crystal	space group	system	method	remark	result
Al$_2$FeIr$_2$MnNb$_2$	P$\bar{4}$m2	under biaxial strain of -0.75% in the (001) plane	HISS	doubtful: the cells may be in different spin or electronic states, so their differences needn't come from the stated change	mean density of states in a window of roughly ±0.2 eV centred on E$_F$ 0.107 states/eV per atom; electron spin polarization in an energy window around E$_F$ 98.87 %; maximum spin magnetic moment on a single atom 1.833 μB
Ba5AgZn4	P4/mmm	-	r2SCAN meta-GGA	-	mean density of states in a window of roughly ±0.2 eV centred on E$_F$ 0.885 states/eV per atom; VRH shear modulus G 13.50 GPa; VRH Young's modulus 33.94 GPa; elastic stiffness c11 37.28 GPa; elastic stiffness c12 15.80 GPa; elastic stiffness c13 16.57 GPa
Al$_4$Ba$_2$CuPt	Amm2	-	HSEsol	-	mean density of states in a window of roughly ±0.2 eV centred on E$_F$ 0.402 states/eV per atom
Pb3CdSe4	P4/mmm	-	DFT (PBEsol)	-	mean density of states in a window of roughly ±0.2 eV centred on E$_F$ 0.031 states/eV per atom
Mg2ScAs2	P-3m1	-	HSE06+D3(BJ)	-	mean density of states in a window of roughly ±0.2 eV centred on E$_F$ 0.346 states/eV per atom
Zr2CuAsP	P3m1	at 7.5 GPa	HSE06 hybrid DFT	-	mean density of states in a window of roughly ±0.2 eV centred on E$_F$ 0.380 states/eV per atom
NiPdSn$_2$	P4mm	under biaxial strain of +1.5% in the (001) plane	v2-sregTM	-	mean density of states in a window of roughly ±0.2 eV centred on E$_F$ 0.391 states/eV per atom; ⟨v$_F$⟩ 6.011 10⁵ m/s
TiIrRhIn	I-4m2	-	DFT-LDA	-	mean density of states in a window of roughly ±0.2 eV centred on E$_F$ 0.308 states/eV per atom; ⟨v$_F$⟩ 6.074 10⁵ m/s
B$_4$MgMn$_2$W	Pmmm	-	r2SCAN meta-GGA	-	mean density of states in a window of roughly ±0.2 eV centred on E$_F$ 0.455 states/eV per atom; VRH shear modulus G 143.3 GPa; VRH Young's modulus 346.9 GPa; v$_t$ (polycrystal) 4.285 km s⁻¹; Debye temperature Θ$_D$ from the average sound velocity 663.2 K
A15 SbTi$_3$	-	-	DFT-LDA	-	mean density of states in a window of roughly ±0.2 eV centred on E$_F$ 1.742 states/eV per atom
AgCu3	C2/m	+2.4% biaxial strain in the (001) plane	HSE06 hybrid DFT	-	mean density of states in a window of roughly ±0.2 eV centred on E$_F$ 0.232 states/eV per atom; ⟨v$_F$⟩ 13.56 10⁵ m/s
Au$_2$CuIn	I4/mmm	-	r2SCAN meta-GGA	-	mean density of states in a window of roughly ±0.2 eV centred on E$_F$ 0.264 states/eV per atom; ⟨v$_F$⟩ 13.95 10⁵ m/s
ordered Zr$_{0.75}$Ti$_{0.25}$As	P3m1	P = 7.5 GPa	DFT-LDA	-	mean density of states in a window of roughly ±0.2 eV centred on E$_F$ 0.330 states/eV per atom
BiC$_2$Hf$_4$In	P$\bar{6}$m2	-	r2SCAN meta-GGA	-	mean density of states in a window of roughly ±0.2 eV centred on E$_F$ 0.283 states/eV per atom
Al$_5$CoCu$_2$NiRu	Amm2	-	rev-vdW-DF2	-	mean density of states in a window of roughly ±0.2 eV centred on E$_F$ 0.323 states/eV per atom; maximum spin magnetic moment on a single atom 0.107 μB
BaBiF$_6$	R$\bar{3}$m	P = 8 GPa	DFT-LDA	-	mean density of states in a window of roughly ±0.2 eV centred on E$_F$ 0.385 states/eV per atom